DFT results

With rev-vdW-DF2, we obtain for SiH4 adsorbed on bare Cu(111) (coverage 1.14 per nm², intact) a min. d(Si–Cu), adsorbate Si to surface Cu of 2.42 angstrom.